Calculated properties

In4GaAsSb4 (Imm2), -0.8% biaxial strain in the (001) plane; DFT-r2SCAN; maximum first-shell bond length around arsenic 2.684 Å; strain perpendicular to the (001) plane 0.832 %
hexagonal Co6BPb2 (P-62m); PET-OMat-S (machine-learned potential) (remark: without LO-TO splitting); top zone-centre optical mode 519 cm⁻¹
rhombohedral MgZn5S4Te2 (R3); TASK; median photon energy of the optical transitions 7.122 eV
triclinic C18H4I4N4S4 (P-1); r2SCAN+rVV10; length of lattice vector a 6.712 Å; lattice parameter b 8.142 Å; c-axis lattice parameter 10.42 Å; density ρ 2.831 g/cm3; mean NN distance 1.415 Å; minimum distance from N to its nearest neighbors 1.301 Å
trigonal InSbSSe2 (P3m1); r2SCAN+rVV10; length of lattice vector a 3.950 Å; c-axis lattice parameter 9.415 Å; density ρ 5.568 g/cm3; mean NN distance 2.731 Å
CsGeO6Cl (P312), +1.6% uniaxial strain along [11-20], other dimensions held; DFT-PBEsol; E(ε) − E(0) 1.742 meV atom⁻¹; axial stress under uniaxial loading (tensile positive) 2.801 GPa
monoclinic Ta2SnO6 (C2/m); DFT-PBEsol; average electron effective mass 0.90 m0
RbLiIrCl6 (P-31m); DFT-r2SCAN; theoretical Eg 0.00 eV